First-principles data

Task: estimate the DFT-r2SCAN result for Ba2AgAu2 (#127).
Answer: barium electric field gradient (Vzz) -5.82 ×10²¹ V/m², EFG asymmetry parameter η at the Ba site 0.73, Ba NQCC (absolute value) 33.2 MHz, highest ν_NQR(Ba) 18.0 MHz, silver electric field gradient (Vzz) 5.15 ×10²¹ V/m² and EFG asymmetry parameter η at the Ag site 0.00

Task: estimate the DFT-r2SCAN result for Rb2Li2PbO4 (C2/m).
Answer: average Rb Bader charge 0.82 e, average Li Bader charge 0.88 e, average Pb Bader charge 1.96 e and average O Bader charge -1.34 e

Q: What does DFT-r2SCAN give for BaPt2InSn (#11)?
A: The bulk elastic modulus is 86 GPa.

Q: What does DFT-r2SCAN give for Sr2BiPdO6 (#14)?
A: The electronic density of states at the Fermi level N(EF) is 0.18 per eV per atom.